Simulation summary

We ran r2SCAN+SOC on a (100)-oriented CaBe2Ge2-type SrPd2Sb2 surface (9.3 Å film) (remark: doubtful: it includes the strain energy of another functional's geometry) and found that its surface energy γ is 0.7 J/m^2.